Crystal	Symmetry	Functional	Shear elastic modulus [GPa]	Young's modulus [GPa]
NaFePtO4	Pmc21	r2SCAN+U	75	194
ordered Hg0.2Cd0.8Te	R3m	r2SCAN+rVV10	14	37
As2SeS2	P21/c	r2SCAN+rVV10	15	36
TiTa5B12	P6/mmm	r2SCAN	223	540
W6OsPt	Pm-3	r2SCAN	122	326
TiV5O8	Cm	r2SCAN+U	61	165
Sb4O4BrF3	Pm	r2SCAN+rVV10	15	38
FeBe4Ge	F-43m	r2SCAN	107	264
ordered Rb1.5K0.5BaCu	P3m1	r2SCAN	2	6
AgCuSb2Se4	P-1	r2SCAN	13	34
VO2F	Cc	r2SCAN	29	68
MgAl3	P3m1	r2SCAN	25	67
GaSiCN	P3m1	r2SCAN	154	372
ScVB3	Cmcm	r2SCAN	112	280
RbNbS2	P-6m2	r2SCAN+rVV10	49	121
Ta2C	Pnnm	r2SCAN	152	384